Computed values

crystal; case; theory; remark; energy relative to the polar form [meV per 4-atom cell]
single layer of SnS-type SiGeSeTe with Si and Te in the upper sublayer and Ge and Se in the lower sublayer; in a form with the cell's two metals shifted opposite ways, on the polar form's lattice; r2SCAN; "not checked against measurements; the gap closes away from the polar form, so it's sensitive to the k-mesh"; 214.50